Formula; Method; Remark; Result
VPt on a 4H-SiC(0001) substrate; r2SCAN with HSE06 band edges; this method failed its lab check; "electron barrier 1.78 eV; hole barrier 1.36 eV"
α-FeSi2 on an AlN(0001) substrate; r2SCAN with HSE06 band edges; this method failed its lab check; "electron barrier 2.24 eV; hole barrier 3.37 eV"
ThN(111)/Al4C3(0001) contact; r2SCAN+rVV10 with HSE06 band edges; this method failed a lab check: a barrier's change between two metals on one substrate; "electron barrier 0.41 eV; hole barrier 1.73 eV"
interface between Rh(111) and Y2SiO5(−111); r2SCAN+rVV10 with HSE06 band edges; -; electron barrier 3.19 eV
VSi2 on a Si(100) substrate, with Sn segregation; r2SCAN with HSE06 band edges; this method failed its lab check; "electron barrier 0.63 eV; hole barrier 0.49 eV"
PdBi2/h-BN monolayer junction; r2SCAN+rVV10 with HSE06 band edges; -; "electron barrier 2.463 eV; hole barrier 3.158 eV"
YPd3 on a 3C-SiC(110) substrate; r2SCAN with HSE06 band edges; this method failed its lab check; "electron barrier 0.57 eV; hole barrier 1.65 eV"
Mo5Si3 on an InAlAs2(001) substrate; r2SCAN with HSE06 band edges; this method failed its lab check; "electron barrier 0.57 eV; hole barrier 0.79 eV"